rev-vdW-DF2 predicts that a 4-layer stack of H-MoTe2 in AbA BaB AbA BaB stacking (sites lettered from the bottom, anions in capitals) (remark: not checked against measurements) has a calculated band gap of 0.8 eV. r2SCAN ΔSCF on r2SCAN+rVV10 geometries predicts that an O atom (in C6H17HfN2O; bonded to H and Hf; accepting an H bond from O) of the adsorbed product of the step O-Hf(NEtMe)3* + H2O → O-Hf(NEtMe)2(OH)* + HNEtMe (earlier: Hf(NEtMe)4 binds at O-H and loses NEtMe as HNEtMe) on α-cristobalite SiO2(101) with 4.9 single silanols per nm² (coverage 0.61 per nm²) (remark: its lab check passed, but had no case like this; the product may have lower forms) has a core-level O 1s binding energy (from the vacuum level of the adsorbate-free surface, calibrated to one measured line) of 537.12 eV, a core-level O 1s binding-energy shift (relative to the substrate's own line) of -0.86 eV, an initial-state part of the O 1s shift (relative to the substrate's own line) of -0.70 eV and a final-state (screening) part of the O 1s shift (relative to the substrate's own line) of -0.16 eV. optB88-vdW//rev-vdW-DF2 predicts that ZrCl (No. 166) (remark: not checked against measurements; its phonons are doubtful) has a harmonic enthalpy of formation at 298 K (from solid Zr and Cl2 gas at 1 bar) of -1.482 eV/atom. hybrid DFT (HSE06) predicts that a Co interstitial in monoclinic HfO2 (No. 14) (net magnetization 1 μB (q = +2), 2 μB (q = +1)) (remark: a lower electronic state was found; such energies were too low in their lab check) has a vertical emission energy if radiative (electron capture at charge +2) of 1.35 eV and a vertical photoionization energy (electron release from charge +1) of 3.99 eV. LAK on r2SCAN geometries predicts that an In atom (neighbours O at 2.00, 2.11, 2.17, 2.24 and 2.25 Å; nearest metal Ga at 3.09 Å; 2.81 Å from the defect) at interstitial H (charge +1; as a hydroxyl; nearest metals Zn at 2.4 Å, Ga at 2.5 Å, In at 2.8 Å, In at 2.9 Å and Zn at 2.9 Å) in non-crystalline InGaZnO4 (remark: such values missed their lab check, which had only other elements; a learned potential made the glass; includes a lasting rearrangement of the glass) has a quadrupole coupling C_Q of ¹¹⁵In of -262 MHz and a field-gradient asymmetry η of 0.72. optB88-vdW on rev-vdW-DF2 geometries gives an ordered monolayer of the alkyne C14H26 (R-C≡CH → RCC* + ½ H2, R = dodecyl) on unmodified cobalt (0001) (coverage 3.81 molecules nm⁻², 1 per surface cell) (remark: not checked against measurements; noisy by about 0.05 eV) a work function of the uncoated surface of 5.23 eV. rev-vdW-DF2//r2SCAN+rVV10 gives the reaction NH3(g) → NH2* + H* (dissociative adsorption; NH2 goes to the Ga atom and H to the N atom) at two bonded surface atoms (bare Ga and bare N) on unpassivated clean GaN(10-10) surface (1.32 nm² surface cell) (remark: r2SCAN+rVV10 missed its lab check on barriers; a state may be no true minimum) a reverse barrier of 1.09 eV. DFT (LDA) gives wurtzite AlN with La on 25% of the cation sites, with the dopants confined to every second basal plane (stress-free, Al36La12N48 cell) (remark: not checked against measurements) a lattice constant a of 3.282 Å and a lattice constant c of 5.332 Å.